First-principles data

When nickel tungsten oxide (NiWO$_4$) (P$\bar{1}$) is calculated with derived from displacements and Berry phases for the dielectric response (r²SCAN+U), the lowest polar phonon frequency is 136 1/cm.

We ran derived from displacements and Berry phases for the dielectric response (r²SCAN+U) on MnFeF$_5$ (C2/c) and found that its lowest polar phonon frequency is 68 1/cm.